Computed values

Q: What does r2SCAN ΔSCF on r2SCAN+rVV10 geometries give for a surface N atom (bonded to 2 Si, and to C of the adsorbate; 0.3 Å below the adsorbate-free surface's top heavy atom) beside reacted dicobalt hexacarbonyl tert-butylacetylene (split into C12H9Co2O6 (on N and Si) and H (on N)) on bare β-Si3N4(0001) (coverage 0.67 per nm²) (remark: its lab check passed, but had no case like this; the surface is metastable, as it has a lower form; other products may be lower)?
A: The N 1s core-level binding energy (CLBE, from the surface's pre-adsorption vacuum level, aligned to one measured peak) is 403.47 eV, the N 1s BE shift from the substrate signal is 0.83 eV, the initial-state contribution to the substrate-referenced nitrogen 1s binding-energy shift is 0.83 eV and the final-state contribution to the N 1s core-level shift relative to the substrate peak is 0.00 eV.

Q: What does PBEsol ΔSCF on r2SCAN+rVV10 geometries give for an N atom (bonded to O and Si of the surface; accepting an H bond from O) of adsorbed atomic N on a-SiO₂ (4.1 OH/nm²) (coverage 0.69 per nm²) (remark: its lab check passed, but had no case like this; one small patch, and a learned potential made the glass; the surface is metastable, as it has a lower form; a bond of the surface opens; less sure, as electrons probably drifted into a level that the hole pulls down; about the mean of a spin-split line)?
A: The N 1s core-level binding energy (CLBE, from the surface's pre-adsorption vacuum level, aligned to one measured peak) is 405.59 eV.

Q: What does RPBE ΔSCF on r2SCAN+rVV10 geometries give for a surface N atom (bonded to H and 3 Ti, and to Ga of the adsorbate; 0.2 Å above the adsorbate-free surface's top heavy atom) beside the adsorbed product of the step N-H* + GaMe3 → N-GaMe2* + CH4 on TiN(111), with a full layer of NH in the places of the next N (coverage 1.08 per nm²) (remark: its lab check passed, but had no case like this; an idealized termination; the product may have lower forms)?
A: The N 1s core-level binding energy (CLBE, Fermi-level reference, aligned to one measured peak) is 397.05 eV and the N 1s BE shift from the substrate signal is -0.17 eV.

Task: estimate the r2SCAN ΔSCF on r2SCAN+rVV10 geometries result for a surface N atom (bonded to 2 H, and to C of the adsorbate; 2.0 Å above the adsorbate-free surface's top heavy atom) beside reacted CO2 (turned into CH2NO2 (with NH2 from the slab, on Hf)) on aminated (001) surface of monoclinic HfO₂ with 3.8 bridging NH₂ and 3.8 bridging OH groups per nm² (coverage 0.95 per nm²) (remark: its lab check passed, but had no case like this; the surface is metastable, as it has a lower form; other products may be lower).
Answer: N 1s core-level binding energy (CLBE, from the surface's pre-adsorption vacuum level, aligned to one measured peak) 405.14 eV